Simulation summary

| formula | space group | case | method | remark | work function Φ [eV] |
|---|---|---|---|---|---|
| tetragonal Ca-Pd-Ag compound Ca₅Pd₄Ag | P4/mmm, #123 | (110) face, 9.9 Å thin film | GGA-PBEsol | - | 3.00 |
| rhombohedral cobalt antimonide (Co₂Sb₃) | R-3c, #167 | (11-20) face, 9.6 Å thin film | HSE | - | 4.83 |
| MnTiVS4 | Cm | (010) surface, 8.1 Å film | GGA-PBEsol | doubtful | 5.00 |
| tetragonal Ir-Ga-Al compound Ir₃Ga₂Al | P4/mmm, #123 | (101) face, 8.6 Å thin film | optB88-vdW | - | 4.20 |
| rhombohedral barium palladium germanide (BaPd₂Ge) | R-3m, #166 | (11-20) face, 6.5 Å thin film | rMS-RPBEl | - | 2.88 |
| Hf2PtSe4Te2 | - | I substituting for Te (next to 2 Hf and 1 Pt) in a sheet, 1 in 10 | HSE | doubtful | 5.14 |
| tetragonal scandium iron germanide (ScFeGe) | I4/mmm, #139 | (100) face, 7.8 Å thin film | GGA-PBEsol | - | 4.07 |
| tetragonal vanadium sulfide (V₂S) | P4/nmm, #129 | 2D sheet, 3L | DFT-LDA | - | 4.58 |
| IrCo2NiGa4 | R-3m | (11-20) surface, 8.2 Å film | HSE | doubtful: the cells may be in different spin or electronic states, so their differences needn't come from the stated change | 4.82 |
| tetragonal La-Ti-Ga compound LaTi₂Ga₄ | I4/mmm, #139 | (100) face, 10.3 Å thin film | r2SCAN+SOC | - | 4.34 |
| tetragonal ytterbium nickel phosphide (YbNi₂P₂) | I4/mmm, #139 | (100) face, 9.6 Å thin film | r2SCAN+rVV10 | - | 4.10 |
| Np | P4/nmm | (100) surface, 4.6 Å film | MS-B86bl | - | 3.32 |
| tetragonal titanium ruthenium silicide (Ti₂RuSi₂) | P4/mbm, #127 | (100) face, 6.1 Å thin film | GGA-PBEsol | - | 4.36 |
| cubic Rh-Sn compound Rh₃Sn | Pm-3m, #221 | (111) face, 6.8 Å thin film | GGA-PBEsol | - | 4.72 |
| monoclinic Y-Au-Al compound YAu₆Al | C2/m, #12 | (010) face, 8.6 Å thin film | HSE | - | 4.59 |
| monoclinic Ru-Co-Ni-Al compound RuCo₂Ni₂Al₅ | Cm, #8 | (11-20) face, 6.1 Å thin film | HSE | - | 4.79 |